DFT results

crystal, case, method, remark, result
carbon in place of silicon close to where SiO2 meets the polar surfaces of the 4H polytype of SiC, "SiO2/4H-SiC interface #1 (Si-face, (0001)), 1.7 Å on the amorphous SiO2 side, bonded to 4 O", DFT-HSE06, one site in one model, "net spin magnetic moment in charge state 0 0.00 μB; nearest-neighbour distance of the C atom (C–O), q = 0 1.375 Å; intrinsic atomic orbital (IAO) partial charge of C in charge state 0 0.78 e"
Ga dangling bond with three N back-bonds plus an added Br atom near the interface between Si3N4 and the polar faces of GaN, "0.6 Å inside GaN from interface 1, Si3N4/GaN on the (0001) Ga face", DFT-HSE06, one site in one model; the passivant also bonds to other atoms, "net spin magnetic moment in charge state +1 1 μB; nearest-neighbour distance of the Br atom (Br–Ga), q = +1 2.289 Å; intrinsic atomic orbital (IAO) partial charge of Br in charge state +1 -0.02 e; largest Hirshfeld atomic magnetic moment, on N, in charge state +1 0.63 μB"